We ran PET-MAD-S 1.6 (machine-learned potential) on RhAgCu2 in Fm-3m and found that its average volume per atom is 13.5 Å3/atom.